Computed values

Q: What does SevenNet-l3i5 (machine-learned potential) give for LaNi₂In (space group R3̄m)?
A: The compression modulus is 82 GPa.

Task: estimate the DFT (PBEsol) result for Ba₄PBiO (space group I4mm).
Answer: compression modulus 37 GPa

Q: What does optB86b-vdW give for Ir₄Sn₃Pb₅ (space group P4̄3m)?
A: The compression modulus is 102 GPa.

Task: estimate the SevenNet-0 (machine-learned potential) result for Ag₆TeO₆ (space group R3̄) (remark: doubtful: it relaxed to a cell whose proportions differ from the given one's by over 8%).
Answer: compression modulus 44 GPa

Task: estimate the PET-OMAD-S+D3(BJ) (machine-learned potential) result for In₅As₃Sb₂ (space group I4̄m2).
Answer: compression modulus 53 GPa

Task: estimate the MACE-MPA-0 (machine-learned potential) result for Sc₄BiSb₃ (space group Cmmm).
Answer: compression modulus 64 GPa

Task: estimate the MEAM (force field) result for Cr3Co (space group Pmmm).
Answer: compression modulus 191 GPa

Task: estimate the DFT (r2SCAN) result for InGa₂Te₂ (space group R3m).
Answer: compression modulus 37 GPa

Task: estimate the MACE-MPA-0 (machine-learned potential) result for MnCoRhSn (space group Pmmm).
Answer: compression modulus 174 GPa

Task: estimate the DFT (PBEsol) result for Sc₄BSe₃ (space group Cmmm).
Answer: compression modulus 93 GPa

Task: estimate the rVV10 result for CaZnAsCl (space group R3̄m).
Answer: compression modulus 36 GPa

Task: estimate the Stillinger-Weber (force field) result for Cd₈SeTe₇ (space group P4̄m2).
Answer: compression modulus 44 GPa

Task: estimate the DFT (PBEsol) result for WTiSiGe₃ (space group C2).
Answer: compression modulus 161 GPa

Task: estimate the DFT (r2SCAN) result for Ga₅P₄As (space group I4̄m2).
Answer: compression modulus 85 GPa

Q: What does DFT (PBEsol) give for W₄Si₇Ge (space group Imm2)?
A: The compression modulus is 227 GPa.

Q: What does EAM (force field) give for Ti₂TaMo₃ (space group P2/m)?
A: The compression modulus is 185 GPa.

Task: estimate the DFT (PBEsol) result for Ni₃Au₃Ag₂ (space group Fmm2).
Answer: compression modulus 170 GPa

Task: estimate the rVV10 result for W2MoS5Se (space group Cm).
Answer: compression modulus 57 GPa

Task: estimate the hybrid DFT (HSE06) result for Na2LiSb (space group F-43m).
Answer: compression modulus 27 GPa

Task: estimate the PET-OMAD-S (machine-learned potential) result for Sc₂Zr₃N₄ (space group P3̄m1) (remark: doubtful: the cell is unstable against strain in DFT).
Answer: compression modulus 184 GPa

Q: What does DFT (PBEsol) give for HfCrAg (space group P4/nmm)?
A: The compression modulus is 146 GPa.

Task: estimate the PET-OMAD-S+D3(BJ) (machine-learned potential) result for Ga₈PAs₅Sb₂ (space group R3m).
Answer: compression modulus 66 GPa

Task: estimate the SOGGA result for ZnSiN2 (space group I-42d).
Answer: compression modulus 214 GPa

Q: What does vdW-DF3-opt2 give for BaNi2Si2N (space group I4/mmm)?
A: The compression modulus is 123 GPa.